1. hydroxylated α-Al2O3(0001), with 15.3 bridging OH per nm², F atom (in F3Mo; bonded to Mo; accepting an H bond from O; one of 3 alike) of the adsorbed product of the step O-H* + (O)2MoF4* → (O)3MoF3* + HF (earlier: MoF6 binds at O-H and loses F as HF, then the grafted group loses F as HF to another O-H), coverage 0.73 per nm²: r²SCAN ΔSCF on r²SCAN+rVV10 geometries (remark: not checked against measurements; the product may have lower forms) F 1s CLS vs. Mo-bonded F in gas-phase MoF₆ -4.93 eV, initial-state term of ΔE_B(F 1s) relative to F attached to Mo in MoF₆ gas -3.90 eV, core-hole screening part of the F 1s CLS relative to F bonded to Mo in an isolated MoF₆ molecule -1.03 eV